DFT results

compound & symmetry & case & method & remark & calculated smallest direct gap [eV] & observed \\
\hline
trigonal SiGe & P3m1, No. 156 & external pressure of 3 GPa & PBE0 & - & 2.317 & - \\
rock-salt indium(III) nitride & - & external pressure of 10 GPa & optB88-vdW & doubtful: the gap is so narrow that the bands may be crossed or inverted & 0.865 & InN (P63mc) at ambient pressure: band gap 0.7 eV (300 K, direct) \\
chalcopyrite CuGaSe2 & I-42d & +1.5% biaxial strain in the (001) plane & r2SCAN+D4 & - & 0.561 & unstrained CuGaSe2 (chalcopyrite, I-42d): band gap 1.68 eV \\
monoclinic Y$_2$In$_3$BP$_6$ & Cm, No. 8 & - & HSE06@PBE & - & 0.922 & - \\